DFT results

formula; symmetry; theory; remark; energy difference ΔE with respect to the Cm ordered configuration [meV per atom]
GaAlAs2; Cc; PBE; doubtful: it includes the strain energy of another functional's geometry; -0.015